2H-WSe<sub>2</sub> in P6<sub>3</sub>/mmc, (0001)-plane biaxial strain: +1.5% by GFN1-xTB (tight binding) -> E(ε) − E(0) 5.233 meV per atom, ⟨σ<sub>∥</sub>⟩ (tension positive) 2.894 GPa
ordered Ge<sub>0.625</sub>Si<sub>0.375</sub> in P3m1, -1.2% [0001] uniaxial strain by GGA-PBEsol -> E(ε) − E(0) 1.659 meV per atom, uniaxial stress (+ tensile, − compressive) -2.015 GPa
NaVO<sub>2</sub> in C2/m, (100)-plane biaxial strain: +0.8% by PET-OMat-S (machine-learned potential) -> E(ε) − E(0) 0.686 meV per atom, ⟨σ<sub>∥</sub>⟩ (tension positive) 1.309 GPa
wurtzite Si<sub>0.5</sub>Ge<sub>0.5</sub> in P6<sub>3</sub>mc, (0001)-plane biaxial strain: +3% by PET-OMat-S (machine-learned potential) -> E(ε) − E(0) 20.95 meV per atom, ⟨σ<sub>∥</sub>⟩ (tension positive) 4.798 GPa